First-principles data

orthorhombic Sn2HfGeO8 in Imm2 by LDA => direction-averaged hole mass mh (harmonic mean) 1.524 m₀
spinel Ga2ZnO4, uniaxial strain ε = +1.5% along [110] by r2SCAN => V/N 10.4 Å^3/atom
trigonal SnTi2SSe5 in P3m1 by HSE06+D3(BJ) => theoretical E_gap 0.21 eV
tetragonal ordered Sc0.875Ga0.125N in I4/mmm by TASK => me* 0.29 m₀
Ge2Sn5Si in Cmm2 by SevenNet-0 (machine-learned potential) => lowest optical phonon frequency at Γ (imaginary shown as negative) 32.27 cm^-1
Ag2ZnBr4 in I-4 by PBEsol => theoretical Eg^dir 1.804 eV
Zr2TiC in P-6m2 by RPA@r²SCAN => E_form -0.45 eV/atom
Ge7C3 in Imm2 by LDA => D(E) averaged from about 0.2 eV below to about 0.2 eV above EF 0.125 states/eV per atom